* Ca$_{4}$Pu$_{3}$TiN$_{8}$ [R$\bar{3}$m]: r2SCAN meta-GGA net magnetization 0.75 μB per atom
* MoCoGe [Pnma]: r2SCAN meta-GGA net magnetization 0.34 μB per atom
* 6H-Ba$_{3}$NiRu$_{2}$O$_{9}$: r2SCAN+U net magnetization 0.00 μB per atom
* K$_{4}$PuO$_{5}$ [P$\bar{1}$]: r2SCAN+U net magnetization 0.20 μB per atom
* ScRu4Ga3 [Pmmm]: r2SCAN meta-GGA net magnetization 0.14 μB per atom
* ScNiRuSn [F-43m]: r2SCAN meta-GGA net magnetization 0.25 μB per atom
* hexagonal MnNiGa: r2SCAN meta-GGA net magnetization 1.33 μB per atom
* Ce$_{6}$Mg$_{23}$As [Fm$\bar{3}$m]: r2SCAN meta-GGA net magnetization 0.27 μB per atom
* Pd$_{6}$PtCu [P4/mmm]: r2SCAN meta-GGA net magnetization 0.28 μB per atom
* HfCoAl [P$\bar{6}$2m]: r2SCAN meta-GGA net magnetization 0.10 μB per atom
* La$_{2}$CoNi$_{3}$P$_{4}$ [P$\bar{4}$m2]: r2SCAN meta-GGA net magnetization 0.16 μB per atom
* VWCrRh9 [R3m]: r2SCAN meta-GGA net magnetization 0.14 μB per atom
* LiCd4F10 [C2/m]: r2SCAN meta-GGA net magnetization 0.07 μB per atom
* double perovskite Cs$_{2}$AgFeBr$_{6}$: r2SCAN+U+rVV10 net magnetization 0.00 μB per atom
* ScNi$_{4}$Ir [F$\bar{4}$3m]: r2SCAN meta-GGA net magnetization 0.39 μB per atom
* Zr$_{6}$In$_{2}$N [Fm$\bar{3}$m]: r2SCAN meta-GGA net magnetization 0.11 μB per atom
* monoclinic Tl₂Cu₂USe₄ [C2/m]: r2SCAN+rVV10 net magnetization 0.22 μB per atom
* UNi$_{2}$B$_{2}$C [I4/mmm]: r2SCAN meta-GGA net magnetization 0.00 μB per atom
* MgFeGa$_{4}$ [Pmma]: r2SCAN meta-GGA net magnetization 0.00 μB per atom
* Sr3Fe2MoO9 [P-3m1]: r2SCAN+U net magnetization 0.00 μB per atom
* Y$_{2}$MnSbO$_{7}$ [Imma]: r2SCAN+U net magnetization 0.36 μB per atom
* monoclinic Rb₃Ba₂UTe₆ [C2/m]: r2SCAN+rVV10 net magnetization 0.00 μB per atom
* C$_{2}$H$_{6}$FeO$_{6}$ [P2$_{1}$/c]: r2SCAN+U+rVV10 net magnetization 0.00 μB per atom
* MnCoPdAl [F$\bar{4}$3m]: r2SCAN meta-GGA net magnetization 1.26 μB per atom